First-principles data

1. monoclinic ZrO₂, (Ge_Zr–Nb_Zr) defect complex, charge 0, spin 1/2, about C1 symmetry, nucleus: Nb with 7 O at 1.94 to 2.30 Å, part of the defect, 3.88 Å from the atom with the most spin: DD-PBE0 on HSE06 geometries (remark: transition-metal guests' couplings missed their lab check; this charge is never the stable one) isotropic ⁹³Nb hyperfine coupling a -8.73 MHz, axial ⁹³Nb hyperfine coupling b (A∥ = a + 2b) 1.94 MHz
2. hydrogen-terminated germanium (110) with one Ge-H bond per top-layer atom, etch step (*Ge)(*GeH)2GeBr + HF(g) → (*Ge)(*GeH)GeBrF + *GeH2 (HF breaking the Ge-Ge chain bond), 1.36 nm² supercell: HSE06-D3(BJ)//r2SCAN+rVV10 with a ωB97M-V cluster correction (remark: not checked against measurements) adsorption energy before reaction (negative if bound) -0.26 eV, reaction energy (from the separated reactants to the product) 1.06 eV
3. a-InGaZnO (In:Ga:Zn = 5:1:6), O atom (bonded to 1 In and 3 Zn at 1.96 to 2.22 Å), melt-quench model no. 7, without defects: r2SCAN with semicore states (remark: such values missed their lab check; a learned potential made the glass) quadrupole coupling C_Q of ¹⁷O 2.08 MHz
4. hydrogen-terminated silicon (111) with one hydrogen atom on every surface atom, band of the antisymmetric Si-C stretch of CH3 bonded to Si (mixed with the rock of CH3 bonded to Si; 2 modes per cell) at the reacting site after the step Si-H* + SiMe3(NMe2) → Si-SiMe3* + HNMe2, 1.2 nm² supercell: rev-vdW-DF2 (remark: not checked against measurements; the product may have lower forms) infrared intensity (per cell, field normal to the surface) 0.0 km/mol